First-principles data

When tetragonal RuPt2Ni (space group P4/mmm) (-3.6% uniaxial strain along [110], other dimensions held) is calculated with SCAN (remark: doubtful), the average Fermi velocity is 3.163 10⁵ m/s.
When trigonal AuCuSnBi (space group P3m1) is calculated with DFT (PBE) (remark: doubtful), the average Fermi velocity is 7.936 10⁵ m/s.